We ran r2SCAN on monoclinic Mg$_{2}$ZnHg$_{3}$Se$_{3}$Te$_{3}$ (Cm) and found that its lowest optical phonon at the zone centre (negative if imaginary) is 26.37 cm⁻¹.
When trigonal HfTaGaC (P-3m1) is calculated with r2SCAN, the lowest optical phonon at the zone centre (negative if imaginary) is 58.77 cm⁻¹.
When tetragonal Pd$_{2}$MgCu$_{3}$ (P4/mmm) (lattice parameters set to Pd$_{2}$AgCu$_{3}$ values) is calculated with r2SCAN, the lowest optical phonon at the zone centre (negative if imaginary) is 100.2 cm⁻¹.
We ran r2SCAN on hexagonal BaBr$_{2}$ (P-62m) (uniaxial strain ε = +1.5% along [1-100]) and found that its lowest optical phonon at the zone centre (negative if imaginary) is 37.80 cm⁻¹, its mean electronic relative permittivity is 3.445 and its long-wavelength refractive index (mean over directions) is 1.856. Experiment gives unstrained BaBr2 (Pnma) a refractive index of 1.793 (at 589 nm).
We ran HSEsol on monoclinic PbTa$_{2}$O$_{6}$ (C2/m) and found that its lowest optical phonon at the zone centre (negative if imaginary) is 42.39 cm⁻¹.
When cubic SnPtGe (F-43m) is calculated with LDA, the lowest optical phonon at the zone centre (negative if imaginary) is 140.5 cm⁻¹.
We ran PBEsol on tetragonal ordered Cs$_{0.5}$K$_{0.25}$Rb$_{0.25}$CaSb (I4mm) and found that its lowest optical phonon at the zone centre (negative if imaginary) is 37.20 cm⁻¹, its mean electronic relative permittivity is 6.339 and its long-wavelength refractive index (mean over directions) is 2.518.
When In3Ga2Al2N7 (I-4m2) is calculated with r2SCAN, the lowest optical phonon at the zone centre (negative if imaginary) is 73.27 cm⁻¹.